First-principles data

Calculations on KNaNb₂O₆ (space group #160) with r2SCAN meta-GGA (remark: doubtful) yield a directional harmonic mean hole mass ⟨1/m_h*⟩⁻¹ of 1.659 m_0. With r2SCAN meta-GGA, we obtain for Ga₂ScIn₃N₆ (space group #5) a computed E_gap of 1.36 eV. With DFT (PBE), we obtain for CaCuO2 (space group P4/mmm) (-3% biaxial strain in the (100) plane) a DOS near E_F (about ±0.2 eV) of 0.193 states/eV per atom, a Fermi-surface average of v_F of 6.189 10⁵ m/s, an E_strained − E_unstrained of 15.87 meV per atom and a direction-averaged in-plane stress σ_ip (positive for tension) of -7.425 GPa. With SevenNet-0 (machine-learned potential), we obtain for K₃TaNb₂O₉ (space group #8) a volume of 13.5 Å^3/atom.